Simulation summary

We ran DFT (r2SCAN) on amorphous 24.2Nb2O5-41HfO2-34.8ZrO2 (mol%) (remark: a learned potential made the glass) and found that its static relative permittivity ε_r is 20.9.

We ran DFT (r2SCAN) on a-Sn0.6In0.4O1.8 (remark: a learned potential made the glass) and found that its static relative permittivity ε_r is 14.8.

When amorphous Hf61La39 oxide is calculated with DFT (r2SCAN) (remark: a learned potential made the glass), the static relative permittivity ε_r is 22.8.

When a-Ge0.29Sb0.05Se0.66 is calculated with DFT (r2SCAN) (remark: a learned potential made the glass), the static relative permittivity ε_r is 9.99.

When a-SiBOxNy (Si:B = 70:30, O:N = 48:52) is calculated with DFT (r2SCAN) (remark: a learned potential made the glass), the static relative permittivity ε_r is 5.61.

When a-Ti0.63Zn0.22Nb0.15O1.855 is calculated with DFT (r2SCAN) (remark: a learned potential made the glass), the static relative permittivity ε_r is 26.9.

We ran DFT (r2SCAN) on amorphous B59Al21Si20 oxide (remark: a learned potential made the glass) and found that its static relative permittivity ε_r is 4.00.

When a-Al0.56Zr0.39Ta0.05O1.745 is calculated with DFT (r2SCAN) (remark: a learned potential made the glass), the static relative permittivity ε_r is 15.5.

We ran DFT (r2SCAN) on a-La0.49Zr0.31Y0.11Si0.09O1.7 (remark: a learned potential made the glass) and found that its static relative permittivity ε_r is 21.9.

When a-Ga0.73Zn0.27O1.365 is calculated with DFT (r2SCAN) (remark: a learned potential made the glass), the static relative permittivity ε_r is 11.1.

We ran DFT (r2SCAN) on a-Hf0.61Nb0.34Si0.05O2.17 (remark: a learned potential made the glass) and found that its static relative permittivity ε_r is 17.4.

When amorphous Zr60Si30Ti10 oxide is calculated with DFT (r2SCAN) (remark: a learned potential made the glass), the static relative permittivity ε_r is 15.6.